Calculated properties

| formula | symmetry | system | theory | remark | result | observed |
|---|---|---|---|---|---|---|
| Rb3Na6SbAs2O12 | I222, no. 23 | - | HSE06 | - | theoretical bandgap 4.8 eV | - |
| Ag2MoTe4 | I-42m, no. 121 | - | rVV10+U | doubtful: the gap is so narrow that the bands may be inverted | harmonic average of the effective mass of holes over crystal directions 0.547 m_e | - |
| TiAgAl | P6_3/mmc, no. 194 | - | EAM (force field) | - | elastic constant C44 12.77 GPa; Hill-averaged Poisson ratio 0.383; longitudinal wave speed c_L in a polycrystal 4.821 km/s; transverse sound velocity v_t of the polycrystalline aggregate 2.103 km/s; Debye temperature from elastic constants 269.8 K | - |
| PtBiSe | Pmn2_1, no. 31 | - | r2SCAN | - | maximum distance from Pt to its first-shell neighbors 2.746 Å | - |
| NaO2I | C2/c, no. 15 | - | r2SCAN | - | CBM effective mass 0.55 m_e | - |
| Rb3CrTe4 | I-43m, no. 217 | (001)-plane biaxial strain: -0.5% | r2SCAN | - | electronic DOS in a window of about ±0.2 eV centered on the Fermi energy 0.642 states/eV per atom; spin polarization near the Fermi level 98.18 %; max. atomic spin moment m_s 2.392 μB; strain energy per atom 0.155 meV per atom; mean in-plane stress (negative in compression) -0.131 GPa | - |
| Ag3In2Sn2 | I4mm | +2% biaxial strain in the (001) plane | PET-OMat-S (machine-learned potential) | - | strain energy per atom 1.990 meV per atom; mean in-plane stress (negative in compression) 0.616 GPa | - |
| Sc3AuIn2 | P4/mmm | - | SOGGA | - | theoretical bandgap 0.0 eV | - |
| NbRhAuZn | I-4m2 | - | BEEF-vdW | - | formation energy -0.2 eV/atom | - |
| PbAu2SiSe4 | I222 | - | r2SCAN | - | volume per atom 27 Å³/atom | - |
| MgCdHgS3 | C222_1, no. 20 | - | SG4 | - | volume per atom 24 Å³/atom | - |
| C5H7N3O3 | P2_1/c, no. 14 | at 6 GPa | r2SCAN+D3(BJ) | - | theoretical minimum direct band gap 2.182 eV | - |
| Fe6InSb | P4/mmm, no. 123 | (001)-plane biaxial strain: +2.4% | LDA | - | volume per atom 13 Å³/atom | - |
| Li4FeN2 | Immm | - | r2SCAN | doubtful: this method may have relaxed the cell to another structure than the given one | bulk modulus B 51 GPa | - |
| TiTaCo2Al4 | Pmm2, no. 25 | (010)-plane biaxial strain: -0.75% | vdW-DF-C09 | - | electronic DOS in a window of about ±0.2 eV centered on the Fermi energy 0.386 states/eV per atom | - |
| As2S2Se | R-3m | - | HSEsol | - | theoretical bandgap 1.1 eV | As2S2Se (amorphous): optical gap 1.79 eV (298 K, glass; edge at 15% transmission, 0.178 cm thick (absorption about 8 cm-1), optical transmission) |
| VPd3 | Fmmm | - | TPSS | - | electronic DOS in a window of about ±0.4 eV centered on the Fermi energy 0.820 states/eV per atom; max. atomic spin moment m_s 0.945 μB | - |
| TiFeSi2 | Fm-3m, no. 225 | lattice parameters set to MnFeSi2 values | PBEsol+DMFT | - | largest long-lived d-shell local moment in the paramagnetic state 0.774 μB; largest instantaneous d-electron local moment 1.815 μB; quasiparticle mass enhancement factor m*/m_b 1.702 | - |
| Zr2Co2Ni | Immm | - | r2SCAN | - | volume per atom 15 Å³/atom | - |
| rock-salt InP | Fm-3m | +2.4% uniaxial strain along [110], other dimensions held | PBEsol | - | theoretical bandgap 0.0 eV | unstrained InP (F-43m): band gap 1.42 eV |
| InGaZnO4 | R3m, no. 160 | - | r2SCAN | - | formation energy -1.9 eV/atom | - |
| In5AlAs4Sb2 | P3m1, no. 156 | - | HISS | - | CBM effective mass 0.05 m_e | - |
| LuVNO | P4/mmm, no. 123 | (001)-plane biaxial strain: +3% | HSE06 | - | lattice strain perpendicular to the (001) planes -0.881 % | - |
| V2TiReS8 | Pmm2, no. 25 | ordered Pmm2 structure with 0% unlike-atom pairs | r2SCAN | - | net magnetic moment μ 0.2 μB per atom | - |